First-principles data

| crystal | symmetry | case | functional | result | observed |
|---|---|---|---|---|---|
| K₂Mn₄O₉ | P4₂/m, No. 84 | - | PBE+U | unit-cell parameter a 5.803 Å; c-axis lattice parameter 14.20 Å | - |
| Hg3SSeTe | Imm2 | - | PET-OMat-S (machine-learned potential) | E_form -0.14 eV/atom | - |
| Al₂NCl | - | ultrathin sheet | PBEsol+D3(BJ) | conduction-band effective mass 0.68 m₀ | - |
| HfCo₆Ge₃Si₃ | P-6m2, No. 187 | - | MACE-MPA-0 (machine-learned potential) | E_form -0.41 eV/atom | - |
| ZrGeSi₂O₈ | C2/m, No. 12 | - | PBEsol | conduction-band effective mass 0.78 m₀ | - |
| Hf2Al3C4 | P63/mmc | - | MACE-MPA-0 (machine-learned potential) | E_form -0.56 eV/atom | - |
| Sn₄GeS₅Se₅ | P3m1, No. 156 | - | PET-OMat-S+D3(BJ) (machine-learned potential) | c44 7.15 GPa | - |
| InGa₃P₄ | R3m, No. 160 | (0001)-plane biaxial strain: +3% | MS2 | m_h* (harmonic average over directions) 0.295 m₀ | - |
| ReMoO₆ | P2₁/m, No. 11 | applied [001]–[010] shear of +4.5% | PBE | N(E) within ~0.4 eV of E_F 0.177 states/eV per atom; strain energy E_s 16.16 meV/atom; tangential stress 8.244 GPa | - |
| MoHfCN | P4/mmm, No. 123 | - | SevenNet-l3i5 (machine-learned potential) | G_VRH 106.9 GPa; VRH-averaged elastic modulus E 284.6 GPa; c11 414.0 GPa; c12 270.2 GPa; c13 141.9 GPa; c33 582.6 GPa | - |
| GeSi2O6 | C2 | +0.5% uniaxial strain along [010] | PET-OMat-S (machine-learned potential) | average volume per atom 13.7 Å^3/atom | - |
| baddeleyite-type titania | - | at 4 gigapascals | PBE | calculated energy band gap 2.18 eV | TiO2 (phase not stated) at ambient pressure: band gap 3.0 eV (bulk) |